Computed values

We ran r²SCAN on CsCuTeO₃ (No. 11) (temperature: 300) and found that its lattice thermal conductivity in its best direction at 300 K by the Boltzmann equation in r2SCAN is 0.77 W/(m K), its lattice thermal conductivity in its worst direction at 300 K by the Boltzmann equation in r2SCAN is 0.39 W/(m K), its ratio of the best direction's lattice thermal conductivity to the worst's at 300 K by the Boltzmann equation in r2SCAN is 1.99, its mean lattice thermal conductivity with one isotope of each element at 300 K by the Boltzmann equation in r2SCAN is 0.60 W/(m K), its mean width of the phonons, as a share of their frequency, in r2SCAN at 300 K is 6.9 % and its share of the lattice thermal conductivity that is tunnelling between modes in r2SCAN at 300 K is 33 %. We ran r²SCAN on Rb₄UO₅ (No. 79) (temperature: 300) and found that its lattice thermal conductivity in its best direction at 300 K by the Boltzmann equation in r2SCAN is 1.81 W/(m K), its lattice thermal conductivity in its worst direction at 300 K by the Boltzmann equation in r2SCAN is 1.79 W/(m K), its ratio of the best direction's lattice thermal conductivity to the worst's at 300 K by the Boltzmann equation in r2SCAN is 1.01, its mean lattice thermal conductivity with one isotope of each element at 300 K by the Boltzmann equation in r2SCAN is 1.81 W/(m K), its mean width of the phonons, as a share of their frequency, in r2SCAN at 300 K is 4.6 % and its share of the lattice thermal conductivity that is tunnelling between modes in r2SCAN at 300 K is 9 %.